formula, space group, method, result
ScNbN2, R-3m, DFT-r2SCAN, formation energy per atom -1.74 eV per atom
Rb2O, P-62m, "an optimally tuned hybrid (PBE-based, with a spin-orbit correction)", "calculated E_g,dir − E_g,fund (OT hybrid functional) 0.00 eV"
Ba(OH)2·H2O, Pmc21, r²SCAN+rVV10, atomic volume 9.9 Å³ per atom
YIrAs, Pnma, DFT-r2SCAN, formation energy per atom -1.10 eV per atom